HSE06 ΔSCF on r2SCAN+rVV10 geometries run on (101)-oriented α-cristobalite SiO2 with a single-silanol surface concentration of 4.9 × 10¹⁴ cm⁻², surface O atom (bonded to Si, and to V of the adsorbate; 0.3 Å below the adsorbate-free surface's top heavy atom) beside the adsorbed product of the step O-VO(OiPr)2* + H → O-VO(OiPr)* + iPrOH (earlier: VO(OiPr)3 binds at O-H and loses OiPr as iPrOH), surface concentration Γ = 0.61 nm⁻² (remark: its lab check passed, but had no case like this; the product may have lower forms) finished: O 1s core-level binding energy (CLBE, from the surface's pre-adsorption vacuum level, aligned to one measured peak) = 536.46 eV, XPS chemical shift of O 1s from the substrate component = -1.49 eV
r2SCAN ΔSCF on r2SCAN+rVV10 geometries run on clean monoclinic HfO2(-111) surface, surface O atom (bonded to 2 Hf, and to Ti of the adsorbate; 0.1 Å above the adsorbate-free surface's top heavy atom) beside the adsorbed product of the step Ti(OiPr)4 → Ti(OiPr)3* + OiPr*, surface concentration Γ = 0.76 nm⁻² (remark: its lab check passed, but had no case like this; the product may have lower forms) finished: O 1s core-level binding energy (CLBE, from the surface's pre-adsorption vacuum level, aligned to one measured peak) = 535.24 eV, XPS chemical shift of O 1s from the substrate component = -0.24 eV, initial-state term of ΔEB(O 1s) relative to the substrate line = -0.12 eV, final-state contribution to the O 1s core-level shift relative to the substrate peak = -0.12 eV
PBEsol ΔSCF on r2SCAN+rVV10 geometries run on OH-terminated m-ZrO2(-111) (4.5 bridging OH nm⁻²), surface O atom (bonded to Zr, and to Ti of the adsorbate; accepting an H bond from O; 0.4 Å above the adsorbate-free surface's top heavy atom) beside the adsorbed product of the step O-H* + Ti(NMe2)4 → O-Ti(NMe2)3* + HNMe2, surface concentration Γ = 0.75 nm⁻² (remark: its lab check passed, but had no case like this; the product may have lower forms) finished: O 1s core-level binding energy (CLBE, from the surface's pre-adsorption vacuum level, aligned to one measured peak) = 534.70 eV, XPS chemical shift of O 1s from the substrate component = -0.13 eV
HSE06 ΔSCF on r2SCAN+rVV10 geometries run on hydroxylated wurtzite ZnO(0001) with a bridging OH density of 5.6 × 10¹⁴ cm⁻², surface O atom (bonded to 2 H and Zn; donating an H bond to F, donating an H bond to O; 0.6 Å above the adsorbate-free surface's top heavy atom) beside reacted ClF3 (split into ClF2 (on O and Zn) and F (on Zn)), surface concentration Γ = 0.92 nm⁻² (remark: its lab check passed, but had no case like this; the slab has an unscreened polarization field; the slab's own field lowers the top's lines by roughly 0.2 eV against the substrate's; other products may be lower) finished: O 1s core-level binding energy (CLBE, from the surface's pre-adsorption vacuum level, aligned to one measured peak) = 536.31 eV, XPS chemical shift of O 1s from the substrate component = 3.20 eV